Computed values

compound	case	method	remark	d_min(Ta-Ru) [Å]	d_min(Ta-Al) [Å]	Ta solute Bader net charge [e]	Δδn (normal expansion, relative to clean GB) [Å]
tantalum on the Al sublattice at the Σ3 (111)[1-10] symmetric tilt grain boundary in RuAl with the CsCl structure	6.49 solute atoms per nm²	DFT-r2SCAN	the solute's site lies off the boundary plane	2.59	3.04	1.36	0.21